DFT results

When tetragonal La2CoO4 [I4/mmm] (-1% uniaxial strain along [100]) is calculated with PBE, the lattice parameter c is 12.85 Å, the density ρ is 7.069 g/cm3, the mean nearest-neighbor separation is 2.150 Å, the minimum first-shell distance around O is 1.899 Å and the longest O–X distance (X = first-shell neighbor) is 2.340 Å.